First-principles data

Calculations on Ta$_{\mathrm{i}}^{×}$ in trigonal TaVCSi (P-3m1) (32-atom cell, from the pure elements) with r²SCAN yield an E$_{f}$ of 2.78 eV.
With BLYP, we obtain for Ir$_{\mathrm{Ni}}^{×}$ in tetragonal iridium nickel silicide IrNiSi (P4/nmm) (24-atom cell, from the pure elements) (remark: doubtful: it includes the strain energy of another functional's geometry) an E$_{f}$ of 1.12 eV.
Calculations on V$_{\mathrm{Ga}}^{×}$ in hexagonal Sc$_{3}$RuRh$_{2}$Ga$_{3}$ intermetallic (P-62m) (27-atom cell, from the pure elements) with HSE (remark: doubtful: it includes the strain energy of another functional's geometry) yield an E$_{f}$ of 2.45 eV.
Calculations on Mn$_{\mathrm{Pd}}^{×}$ (site 2 of 4) in tetragonal MnPd$_{9}$Ga$_{2}$ intermetallic (P4/mmm) (48-atom cell, from the pure elements) with GGA-PBEsol (remark: not the ground state) yield an E$_{f}$ of -0.05 eV.